Computed values

DFT (PBE) run on CaAs₂O₆ (P-31m, No. 162), Sn-on-As substitution (SnAs), substitution level 1/6 finished: net μ_spin per cell = 0.999 μ_B, highest spin magnetic moment among all atomic sites = 0.070 μ_B
PET-OMat-S (machine-learned potential) run on Li2Ga2Te3Se (Fmm2) finished: volume = 28.6 Å^3/atom
DFT (PBEsol) run on CoPd (Pmmn), (100) surface, 6.6 Å film finished: mean nearest-neighbor separation = 2.427 Å, film thickness (nucleus to nucleus) = 5.307 Å, minimum distance between any two atoms = 2.361 Å
PBE+D3(BJ) run on ordered Ga₀.₅Al₀.₅P (P3m1, No. 156), (11-20) slab, 5.8 Å thick (remark: doubtful: it includes the strain energy of another functional's geometry) finished: surface energy per unit area = 1.04 J/m2